DD-PBE0 on HSE06 geometries predicts that a pair made of Cd at the Ga position and Mn at the Ga position in α-GaN (charge +1, spin 1, about Cs symmetry, nucleus: Ga with 4 N at 1.92 to 2.03 Å, 3.2 Å from the atom with the most spin, mean of 2 alike) has a nuclear quadrupole coupling constant (NQCC) of gallium-69 of 25.6 MHz and a net unpaired spin inside the atomic Voronoi polyhedron of 0.008 electrons.